DFT results

According to PBEsol, tetragonal Al<sub>2</sub>Se<sub>2</sub>Te in I4<sub>1</sub>md (at 4 GPa) has an atomic volume of 25 Å^3/atom.